Computed values

cubic Laves phase HoIr₂, (100) surface, outermost layer 2 Ir, subsurface Ho
functional: r²SCAN
work function: 4.70 eV

CoNiSi [No. 62], (100) surface, outermost layer Co, subsurface Ni
functional: r²SCAN
moment within spheres of topmost atoms (Co): 1.61 μB

zincite (ZnO), Na_Zn–S_O pair
functional: HSE
metastable transition level above valence band (+4/+3): 0.18 eV
metastable transition level below conduction band (+4/+3): 2.35 eV
metastable transition level above valence band (+3/+2): 1.31 eV
metastable transition level below conduction band (+3/+2): 1.22 eV
metastable transition level above valence band (+2/+1): 0.28 eV
metastable transition level below conduction band (+2/+1): 2.25 eV

Gd₃Zn₁₁ [No. 71], (011) surface, outermost layer Zn, subsurface Zn and Zn and, on the other side, outermost layer Zn, subsurface Zn and GdZn
functional: r²SCAN
mean surface energy: 1.23 J/m²
mean tensile surface stress averaged over directions: 0.5 N/m

LiPrO₂ [No. 14], point defect C_O, Wyckoff position 4e (0.41, 0.24, 0.98), at the chemical potential limit most favorable to the defect
functional: r²SCAN with HSE06 band edges
remark: further charges may be stable
formation energy with Fermi level at valence band top (charge +4): -6.45 eV
formation energy with Fermi level at valence band top (charge +3): -4.26 eV
formation energy with Fermi level at valence band top (charge +2): -1.84 eV
formation energy with Fermi level at valence band top (charge +1): 0.90 eV
formation energy with Fermi level at valence band top (charge 0): 3.38 eV
formation energy with Fermi level at valence band top (charge -1): 6.17 eV

UGeS [P4/nmm], (001) surface, ending in S over U
functional: r²SCAN
work function: 4.19 eV

CuGeAsS [No. 160], point defect Eu_Cu, at the defect's most favorable μ limit
functional: r²SCAN with HSE06 band edges
remark: further charges may be stable
formation energy with Fermi level in mid gap: 2.43 eV

Sb(SeO₃)₂ [No. 146]
functional: r²SCAN+rVV10
volume: 14.9 Å³/atom

Fe₅Co [No. 65], (130) surface, outermost layer a half-occupied layer of Fe, subsurface Fe₂Co
functional: r²SCAN
mean surface energy: 2.74 J/m²
mean tensile surface stress averaged over directions: 2.2 N/m

LuBiO3 [Pnma], Cl on O's site, site 8d at 0.18 0.56 0.67, in the growth that favours it most
functional: r²SCAN with HSE06 band edges
remark: further charges may be stable
formation energy with Fermi level at valence band top (charge +1): 0.73 eV

CuAl0.107B0.893Se2 [I-42d], random alloy
functional: HSE
computed band gap: 2.45 eV

Sb₂TeSe₂ [No. 160], point defect V_Se⁰, under Se-rich growth conditions, 3a site at x = 0, y = 0, z = 0.6
functional: r²SCAN+rVV10
change of net moment: 0.0 μB

Cs₃ZnH₅ [No. 140], point defect Liᵢ
functional: HSE
remark: further charges may be stable
transition level above valence band (+1/0): 3.34 eV
transition level below conduction band (+1/0): 0.36 eV

chalcostibite CuSbS2 [Pnma], Tb on Sb's site, in the growth that favours it most
functional: r²SCAN+rVV10 with HSE06 band edges
formation energy with Fermi level in mid gap: 0.96 eV

Gd₂Si₂O₇ [No. 2], (001) surface, outermost layer O, subsurface O and O
functional: r²SCAN
outer atoms move out from slab middle (O): -0.42 Å

YPS4 [I41/acd], (213) surface, ending in S (out of PS) over 2 S (out of Y2S2), S, 2 S, 2 Y (out of Y2S2), P (out of PS) and P3S3, from the bulk band edges
functional: r²SCAN
ionization energy: 6.72 eV